crystal	case	functional	remark	γDW [mJ/m²]	domain-wall migration barrier for a one-step shift of the whole wall, with O staying in its cation tetrahedron [mJ/m²]	intrinsic coercive field for rigid wall motion at 0 K, with O atoms staying within their cation tetrahedra [MV/cm]	polarization discontinuity across the wall, O retained in its cation tetrahedron [μC/cm²]	excess thickness due to the domain wall [pm]
(100) 180° DW in polar Pca21-phase HfO2	0% a-axis and +1.5% b-axis strain transverse to the polar axis, tetragonal pattern maintained, polar layers half a cell out of registry	r2SCAN+rVV10	not checked against measurements	432.7	4.6	0.64	103.8	19